compound  space group  functional  computed band-gap energy [eV]
ZnCdSiF<sub>8</sub>  Cm  r2SCAN  4.82
Rh<sub>4</sub>Cu<sub>2</sub>Ag<sub>3</sub> intermetallic  Immm  PBEsol  0.00